Li2TeI3Br3 (space group Cm); optB88-vdW; hole mass (harmonic mean over directions): 0.981 m_e; shear modulus (Hill average): 7.24 GPa; Young's modulus (Hill average): 18.55 GPa; highest zone-centre vibration of the computed cell: 275.5 cm⁻¹; energy of mixing from Li2TeI6 and Li2TeBr6 in the P-31m structure: 3.373 meV/atom; Poisson's ratio (Hill average): 0.281
Li2MgZnAs2 (space group P-4m2); HSE12s (remark: doubtful); electron effective mass: 0.31 m_e
InNaGeF6 (space group P312, trigonal); r²SCAN; electron effective mass: 0.60 m_e
monoclinic Pt3Si; GGA-PBEsol; volume: 14.6 Å³/atom